missing Si atom near the interface of SiO2 on the polar faces of 4H-SiC, 3.2 Å into 4H-SiC from interface 1 (Si face, (0001), 4H-SiC/SiO2), site bonded to 4 C / TASK (remark: one site in one model; the defect moves or rebonds away from this site; the same calculation in HSE06 missed its lab check) / (+2/+1) charge transition level above the VBM of 4H-SiC 0.89 eV / (+1/-1) charge transition level above the VBM of 4H-SiC 1.16 eV